Computed values

transition-state theory on rev-vdW-DF2//r2SCAN+rVV10 gives the etch step *NbCl2 + *Cl → NbCl3(g) (the Nb is an adatom, and takes Cl from the terrace) on Nb(110) whose terrace holds 4.9 Cl atoms per nm² (1.23 nm² cell) (remark: not checked against measurements; the products lie above the transition state; the saddle may be that of another motion) a log10 of the rate constant of crossing the barrier in s⁻¹ (25 °C) of 4.6, a log10 of the rate constant of crossing the barrier in s⁻¹ (250 °C) of 8.2 and a log10 of the rate constant of crossing the barrier in s⁻¹ (600 °C) of 10.0.